crystal & case & functional & remark & result \\
\hline
low-density a-InGaZnO$_4$ model with ρ = 5.53 g·cm⁻³ & O atom (bonded to 1 In, 1 Ga and 2 Zn; 3.21 Å from the defect) at an O vacancy holding two H (charge +2; as one H on metal and a hydroxyl; the missing O was bonded to 3 In and 1 Ga; nearest metals Ga at 1.9 Å, In at 2.3 Å, In at 2.4 Å, In at 2.6 Å and In at 3.5 Å) & LAK on r2SCAN geometries & such values missed their lab check; a learned potential made the glass; includes a lasting rearrangement of the glass & quadrupole coupling C_Q of ¹⁷O 1.61 MHz \\
amorphous In-Ga-Zn oxide (In:Ga:Zn = 1:1:4) & O atom (bonded to 1 In and 3 Zn at 1.94 to 2.18 Å), defect-free, quenched sample 3 & HSE06 on r2SCAN geometries & such values missed their lab check; a learned potential made the glass & quadrupole coupling C_Q of ¹⁷O 2.38 MHz \\
the gas-phase dissociation SnCl2(OH)2 → SnCl(OH)2 + Cl & - & B2GP-PLYP-D3(BJ)//ωB97X-D3(BJ) & not checked against measurements & bond dissociation energy at 0 K 3.60 eV \\
the gas-phase dissociation NbF5(OH2)⁺ (rearranged) → NbF4(OH2)⁺ + F & - & ωB97M-V//ωB97X-D3(BJ) & not checked against measurements & dissociation energy at 0 K 0.97 eV \\
reaction Rh(acac)(cod)(g) + 63/4 O2(g) → Rh(s) + 11 CO2(g) + 2 CO(g) + 19/2 H2O(g) & acac: acetylacetonate, cod: 1,5-cyclooctadiene & ωB97M-V with measured sublimation enthalpies & this method missed its lab check & reaction enthalpy at 298 K -66.78 eV \\
rock salt ZnO with uncompensated vacancies on 2.08% of the O sites & stress-free, Zn48O47 cell & HSE06 on r2SCAN+rVV10 geometries & not checked against measurements & highest filled level relative to the wurtzite phase's (aligned at the anions) 1.40 eV; lowest empty level relative to the wurtzite phase's (aligned at the anions) 0.55 eV \\
reaction Al(C2H5)2(Cp)* → Al(C2H5)2* + (Cp)* on Al/Ir-terminated IrAl(110) & - & optB88-vdW//rev-vdW-DF2 & the same calculation in rev-vdW-DF2 missed its lab check & activation barrier from the adsorbed reactant 0.61 eV; energy of the transition state relative to the gas-phase reactant -2.39 eV \\
gaseous Al(SiH3)Cl & name: chloro(silyl)aluminium & ωB97X-D3(BJ) & - & Hirshfeld charge on the Al atom 0.29 e; Hirshfeld charge on the silyl ligand -0.07 e; Hirshfeld charge on the Cl atom -0.23 e; Hirshfeld spin population on the Al atom 0.72; Hirshfeld spin population on the silyl ligand 0.21; Hirshfeld spin population on the Cl atom 0.07 \\
bare (0001) face of ruthenium & reaction HfI4 → HfI3* + I* at a full inhibitor layer of butylphosphonic acid (bound by BuPO3H2 → PC4H10O3* + ½ H2; 5.7 per nm²), A = 1.57 nm², P = 10 Pa & transition-state theory on rev-vdW-DF2//r2SCAN+rVV10 & not checked against measurements; from a constrained structure, not a true saddle; the inhibitors move aside, over an unknown barrier; the reference layer relaxed to a lower form; with estimated vibrations & log10 of the rate constant of the reaction from the adsorbed state in s⁻¹ (250 °C) -53.8 \\
methylated amorphous SiO$_2$ with 2.8 Si-CH$_3$/nm² and 1.4 OH/nm² (model of SiOCH) & reaction [C4H11O3Si]* + Ru(tmm)(CO)3 → [C4H11O3Si]Ru(tmm)(CO)2* + CO (Ru(tmm)(CO)3 = tricarbonyl(trimethylenemethane)ruthenium) at a full inhibitor layer of butyltrihydroxysilane (bound by Si(nBu)(OH)3 → SiC4H11O3* + H*; 2.8 per nm²), 1.45 nm² of surface per supercell & ωB97M-V//r2SCAN+rVV10 & not checked against measurements; an unconfirmed saddle; one patch of a glass that a learned potential made; the slab may have a lower form & transition-state energy (relative to the separated reactants) 1.12 eV; activation barrier (from the adsorbed state) 1.79 eV \\
the reaction SiClN(C(CH3)(NCH(CH3)2))(CH(CH3)2)* → SiN(C(CH3)(NCH(CH3)2))(CH(CH3)2)* + Cl* on Si-terminated NiSi2(111) & - & rev-vdW-DF2 & not checked against measurements & reaction energy (each species adsorbed separately) -0.21 eV \\
F/Si(100)-(2×1) (two F per dimer, one on each atom) & one impact of a neutral 35 eV Ar atom, incident along the normal, on a line that passes 1.31 Å from Si 2.5 Å below the top and 0.63 Å from Si 3.9 Å below the top, slab at 0 K, depths below the host's highest atom, negative above it & r2SCAN molecular dynamics & one trajectory, not a mean & distance from the projectile to its nearest atom (at 570.8 fs) 2.59 Å \\
the reaction SiHCl2* → SiCl2* + H* on Si/Ti-terminated Ti5Si3(0001) & - & harmonic transition-state theory on rev-vdW-DF2 & this method missed its lab check on barriers; the program warned about an electronic state & log10 of the forward rate constant in s⁻¹ (200 °C) 10.6; log10 of the forward rate constant in s⁻¹ (300 °C) 11.0; log10 of the forward rate constant in s⁻¹ (400 °C) 11.4; log10 of the backward rate constant in s⁻¹ (300 °C, per site at unit coverages) 2.4 \\
N DB with two Si back bonds and one Al back bond near the Si$_3$N$_4$/Al$_{0.25}$Ga$_{0.75}$N interfaces on the polar faces & 1.1 Å into the amorphous Si3N4 from interface 1, the metal face, (0001), of Al0.25Ga0.75N against Si3N4 & TASK & one site in one model; the glass itself may hold the carrier; the carrier is trapped on other atoms nearby; the same calculation in HSE06 missed its lab check & transition level above valence band of Al0.25Ga0.75N (0/-1) 0.82 eV \\
H$_2$SO$_4$-promoted aqueous-phase hydrolysis of the Si-O linkage in the SiF$_3$-OSi(OH)$_3$ cluster representing SiO$_2$ & reactants plus 3 explicit H2O, preformed etchant complex conc. 1 M, associative mechanism & LC-ωPBE-D3(BJ)/SMD//B3LYP-D4 & this method missed its lab check & Gibbs energy of the reactant complex relative to the separated reactants (25 °C) 15.4 kJ/mol; Gibbs energy of the first intermediate relative to the separated reactants (adduct, 25 °C) 22.8 kJ/mol; Gibbs energy of the second transition state relative to the separated reactants (2 H transfers, 25 °C) 47.1 kJ/mol; Gibbs energy of the second intermediate relative to the separated reactants (adduct, 25 °C) 29.4 kJ/mol; Gibbs energy of the third transition state relative to the separated reactants (H transfer, 25 °C) 39.3 kJ/mol; Gibbs energy of the third intermediate relative to the separated reactants (adduct, 25 °C) 33.4 kJ/mol \\
m-HfO$_2$ (P21/c) & coherent with the (101) plane of the polar phase at 0% biaxial strain, in its own most stable orientation & PBEsol & not checked against measurements; the monoclinic phase is strongly distorted & mean optical permittivity 4.92 \\